First-principles data

Calculations on Ir3Rh [Fmmm, No. 69] with r²SCAN yield a lattice constant a of 5.414 Å, a lattice constant b of 5.420 Å, a lattice constant c of 7.667 Å, a density of 20.06 g/cm³, a mean distance to the nearest neighbour of 2.707 Å and a mean distance from Ir to its 12 nearest neighbours of 2.709 Å.
Calculations on YMoN3 [P21/m] with HSE06 yield a lattice constant a of 5.543 Å, a lattice constant b of 3.654 Å, a lattice constant c of 7.976 Å, a density of 4.955 g/cm³, a mean distance to the nearest neighbour of 1.929 Å and a β of the conventional cell of 109.8 °.
With r²SCAN, we obtain for LaSe2 [Pma2] a lattice constant a of 8.523 Å, a lattice constant b of 4.280 Å and a lattice constant c of 8.649 Å.
Calculations on a Li dopant on a Cu site (Li_{Cu}) (next to 8 In and 2 Ni) in In8Cu2AgNi [C222, No. 21] (substitution level 1/6) with r²SCAN yield a lattice constant a of 5.387 Å, a lattice constant b of 9.399 Å, a lattice constant c of 9.492 Å, a mean distance from the doped site to its 10 nearest neighbours of 2.791 Å and a change in volume per atom of 0.643 %.
With r²SCAN, we obtain for a Hg dopant on a Cu site (Hg_{Cu}) (site 1 of 2) in enargite-type copper thiophosphate (substitution level 1/12) a lattice constant a of 7.459 Å, a lattice constant b of 6.250 Å, a lattice constant c of 6.083 Å, a mean distance from the doped site to its 4 nearest neighbours of 2.705 Å and a change in volume per atom of 3.390 %.
Calculations on a P dopant on a Se site (P_{Se}) in zincblende mercury selenide [F-43m, No. 216] (substitution level 1/27) with r²SCAN yield a lattice constant a of 6.170 Å, a mean distance from the doped site to its 4 nearest neighbours of 2.457 Å and a change in volume per atom of -0.716 %.
With r²SCAN, we obtain for calcium indate [Cmcm, No. 63] a lattice constant a of 3.202 Å, a lattice constant b of 10.57 Å and a lattice constant c of 10.46 Å.
Calculations on Cu2Ca2PAs [P-6m2, No. 187] with r²SCAN yield a lattice constant a of 4.087 Å and a lattice constant c of 7.918 Å.
Calculations on a C dopant on an As site (C_{As}) (site 1 of 3) in Sn2AgAs3 [Cc, No. 9] (substitution level 1/18) with r²SCAN yield a lattice constant a of 7.342 Å, a lattice constant b of 12.76 Å, a lattice constant c of 7.257 Å, a mean distance from the doped site to its 4 nearest neighbours of 2.201 Å and a change in volume per atom of -3.349 %.
With r2SCAN+D3(BJ), we obtain for a substitutional Bi impurity (Bi_{Se}) in trigonal selenium (substitution level 1/27) a lattice constant a of 4.308 Å, a lattice constant c of 5.066 Å, a mean distance from the doped site to its 2 nearest neighbours of 2.717 Å and a change in volume per atom of -0.441 %.
Calculations on CoAl11 [P-3m1] with PBEsol yield a lattice constant a of 2.820 Å and a lattice constant c of 26.98 Å.
Calculations on Sb substituting for Te (site 1 of 3) in Hg6SSe2Te3 [P1] (1 in 9) with r²SCAN yield a lattice constant a of 4.437 Å, a lattice constant b of 8.933 Å, a lattice constant c of 10.08 Å, a mean distance from the doped site to its 4 nearest neighbours of 2.715 Å and a change in volume per atom of -0.342 %.
With r²SCAN, we obtain for an In dopant on an Al site (In_{Al}) (8-fold site) in Al3Rh2Ru [P4/mmm, No. 123] (substitution level 1/12) a lattice constant a of 3.003 Å, a lattice constant c of 8.980 Å, a mean distance from the doped site to its 8 nearest neighbours of 2.653 Å and a change in volume per atom of 2.229 %.
With r²SCAN, we obtain for TiSnO3 [Pm, No. 6] a lattice constant a of 3.812 Å, a lattice constant b of 3.812 Å and a lattice constant c of 4.548 Å.
With r²SCAN, we obtain for an In dopant on a vanadium site (In_{V}) in VTa2O6 [P42/mnm, No. 136] (substitution level 1/4) (remark: not the ground state) a lattice constant a of 4.784 Å, a lattice constant c of 9.202 Å, a mean distance from the doped site to its 6 nearest neighbours of 2.153 Å and a change in volume per atom of 1.500 %.
Calculations on a P dopant on an Al site (P_{Al}) in rhombohedral AlBiO3 (12.5% P doping) with r²SCAN yield a lattice constant a of 5.433 Å, a lattice constant c of 13.63 Å, a mean distance from the doped site to its 6 nearest neighbours of 2.099 Å and a change in volume per atom of 4.382 %.
With r²SCAN, we obtain for GaZn2Ag9 [P4/mmm, No. 123] (remark: doubtful: the k-mesh, or the interpolation on it, may be too coarse) a lattice constant a of 4.036 Å and a lattice constant c of 12.25 Å.
Calculations on a Ga dopant on an Al site (Ga_{Al}) in Al2K2O3F2 [C2/m, No. 12] (25% Ga doping) with HSE06 yield a lattice constant a of 11.39 Å, a lattice constant b of 8.235 Å, a lattice constant c of 6.190 Å, a mean distance from the doped site to its 4 nearest neighbours of 1.816 Å and a change in volume per atom of 1.935 %.
With PBEsol, we obtain for CdPb3Te4 [Cmmm, No. 65] a lattice constant a of 8.936 Å, a lattice constant b of 12.68 Å and a lattice constant c of 4.482 Å.
Calculations on Al3Zn4La2Si [C222, No. 21] with r²SCAN yield a lattice constant a of 6.084 Å, a lattice constant b of 6.107 Å and a lattice constant c of 10.53 Å.
With r²SCAN, we obtain for a Te dopant on a Se site (Te_{Se}) in titanium monoselenide [P-6m2, No. 187] (substitution level 1/18) a lattice constant a of 3.434 Å, a lattice constant c of 3.396 Å, a mean distance from the doped site to its 6 nearest neighbours of 2.691 Å and a change in volume per atom of 1.397 %.
Calculations on a Sb dopant on a Po site (Sb_{Po}) in polonium dioxide [Fm-3m, No. 225] (substitution level 1/16) with r²SCAN yield a lattice constant a of 5.442 Å, a mean distance from the doped site to its 8 nearest neighbours of 2.308 Å and a change in volume per atom of -0.598 %.
With r²SCAN, we obtain for an As dopant on a Ge site (As_{Ge}) (site 1 of 3) in PtNi3La2Ge4 [C222, No. 21] (substitution level 1/12) a lattice constant a of 5.993 Å, a lattice constant b of 5.988 Å, a lattice constant c of 9.818 Å, a mean distance from the doped site to its 4 nearest neighbours of 2.394 Å and a change in volume per atom of 0.116 %.
With r²SCAN, we obtain for an Al dopant on a Pb site (Al_{Pb}) (site 1 of 2) in CdPbSe2 [C2/m, No. 12] (substitution level 1/12) a lattice constant a of 7.220 Å, a lattice constant b of 4.204 Å, a lattice constant c of 27.26 Å, a mean distance from the doped site to its 6 nearest neighbours of 2.645 Å and a change in volume per atom of -1.132 %.